First-principles data

| Compound | Space group | Functional | Remark | Highest-frequency Γ mode without LO–TO splitting [cm^-1] |
|---|---|---|---|---|
| Zr₂Ti | P6/mmm | SOGGA | without LO-TO splitting | 179 |